First-principles data

1. Sn<sub>2</sub>ZnMgO<sub>6</sub> in R3, #146: DFT (PBE) effective mass of electrons 0.23 m₀
2. ordered Sn<sub>0.25</sub>Si<sub>0.75</sub> in P2<sub>1</sub>/m, #11: DFT (PBEsol) electronic DOS in a window of about ±0.4 eV centered on the Fermi energy 0.199 states/eV per atom
3. TaNbVN3 in P3m1: SCAN electronic DOS in a window of about ±0.4 eV centered on the Fermi energy 0.115 states/eV per atom
4. Al<sub>4</sub>SbPAs<sub>2</sub> in Pm, #6, neutral P vacancy, 32-atom supercell: DFT (PBE) (remark: doubtful: the moment doesn't fit the electron count, so bands are partly filled on this k-mesh) net spin magnetic moment per cell 0.849 μ_B, max. atomic spin moment m<sub>s</sub> 0.055 μ_B
5. B2 potassium chloride in Pm-3m, #221: DFT (PBEsol) cell length a 3.726 Å, mass per unit volume 2.393 g/cm^3, average nearest-neighbor distance 3.227 Å, mean Cl–neighbor distance (8 nearest neighbors) 3.227 Å; vs experiment: KCl (sylvine, Fm-3m): density = 1984 kg/m³
6. antifluorite lithium sulfide in Fm-3m, #225, (111) face, 16.5-Å-thick slab: PW91 (remark: doubtful: it includes the strain energy of another functional's geometry) γ<sub>surf</sub> 0.34 J m⁻²
7. platinum (Pt) in Fm-3m, #225, (110) face, 9.7-Å-thick slab: MACE-MPA-0 (machine-learned potential) γ<sub>surf</sub> 2.06 J m⁻²; vs experiment: Pt (Fm-3m): mean surface energy = 2.28 J/m² (polycrystal)
8. GaTlSeTe, As-on-Te substitution in a sheet, doped with 25% arsenic: DFT (r2SCAN) (remark: doubtful: the smearing may have much effect on the result) vacuum work function 5.25 eV